Crystal	Case	Method	Remark	Reaction energy (each species adsorbed separately) [eV]
reaction SiH2N(CH3)2* → N(CH3)2* + SiH2* on Si-terminated PtSi(011) (axes b < a < c)	-	RPBE//rev-vdW-DF2	not checked against measurements	-0.07
surface reaction [Rh(CH3C(O)CHC(CH2)O)(acac)]_ad → [Rh(acac)]_ad + [CH3C(O)CHC(CH2)O]_ad on the (111) facet of Rh	acac: acetylacetonate	optB88-vdW//rev-vdW-DF2	this method puts whole depositions too far uphill	0.89